Simulation summary

formula	symmetry	system	functional	remark	result
chalcopyrite magnesium silicon phosphide	#122	Re$_{\mathrm{Mg}}$ center, doped with 25% rhenium	r2SCAN	doubtful	net spin moment of the cell 0.417 μB; largest spin moment on one atom 0.156 μB
FrCu$_3$S$_2$	#164	Mg$_{\mathrm{Cu}}$ center, substituted fraction x = 1/18	r2SCAN	doubtful: the moment doesn't fit the electron count, so bands are partly filled on this k-mesh	net spin moment of the cell 0.823 μB; largest spin moment on one atom 0.063 μB
Ba$_4$OBr$_6$	#186	Y$_{\mathrm{Ba}}$ center (10-fold site), substituted fraction x = 1/16	r2SCAN	-	net spin moment of the cell 1 μB
CoS2Cl2	C2/m	N substituting for S (3-fold site), 1 in 12	r2SCAN	-	net spin moment of the cell 0.999 μB; largest spin moment on one atom 0.258 μB
CuSiO$_3$ (copper metasilicate)	#51	Nb$_{\mathrm{Si}}$ center, substituted fraction x = 1/8	rVV10	not the ground state	net spin moment of the cell 7 μB; largest spin moment on one atom 0.622 μB
Y$_4$S$_3$O$_4$	#38	neutral V$_{\mathrm{Y}}$ center (site 2 of 3), periodic cell with 33 atoms	PBEsol	-	net spin moment of the cell 1 μB; largest spin moment on one atom 0.149 μB
CaPS$_3$	-	Ge$_{\mathrm{P}}$ center in a sheet, substituted fraction x = 1/6	PBEsol	-	net spin moment of the cell 1 μB
Mg2SiO4	P-3m1	Zr substituting for Mg (site 1 of 2), 1 in 8	r2SCAN	-	net spin moment of the cell 1.936 μB; largest spin moment on one atom 1.222 μB
SrCaS$_2$O$_8$	#164	F$_{\mathrm{O}}$ center (1-fold site), substituted fraction x = 1/24	r2SCAN	-	net spin moment of the cell 1 μB; largest spin moment on one atom 0.242 μB
Sr$_2$MnGe$_2$O$_7$	#113	neutral V$_{\mathrm{O}}$ center (site 3 of 3), periodic cell with 48 atoms	r2SCAN	-	net spin moment of the cell 20 μB; largest spin moment on one atom 4.212 μB
YSc$_4$In$_3$N$_8$	#8	C$_{\mathrm{N}}$ center (site 7 of 8), substituted fraction x = 1/16	r2SCAN	-	net spin moment of the cell 1 μB; largest spin moment on one atom 0.433 μB
Cs$_2$CdNiF$_6$	#225	neutral F$_{\mathrm{i}}$ center, periodic cell with 30 atoms	r2SCAN	not the ground state	net spin moment of the cell 7 μB; largest spin moment on one atom 1.883 μB